Task: estimate the SOGGA result for SrPb2Te3 (space group No. 164).
Answer: elastic Debye temperature 185.4 K

Q: What does SOGGA give for perovskite manganese(II) titanate (remark: not the ground state)?
A: The net magnetic moment is 1.00 μB/atom.

Q: What does vdW-DF2 give for the (100) surface of InAl2NP2 (space group Imm2) (7.5 Å film)?
A: The electron affinity is 3.95 eV.

Task: estimate the DFT (LDA) result for Y3Au2Al (space group No. 123).
Answer: calculated band gap 0.00 eV